First-principles data

* Li5PCl2 (#166): HSE theoretical minimum direct energy gap 1.49 eV
* KGe3AsSe5 (#1): HSE theoretical minimum direct energy gap 1.92 eV